Calculations on HfTi2C (Cmmm) with r²SCAN yield a states at the Fermi level of 0.72 per eV per atom.
Calculations on TiNbAs (Pmmn) with r²SCAN yield a states at the Fermi level of 0.58 per eV per atom.
With r²SCAN, we obtain for Ti<sub>2</sub>CuAu (P4mm) a states at the Fermi level of 0.52 per eV per atom.
With r²SCAN, we obtain for ordered Rb<sub>1.5</sub>K<sub>0.5</sub>O<sub>3</sub> (C2/c) a states at the Fermi level of 0.56 per eV per atom.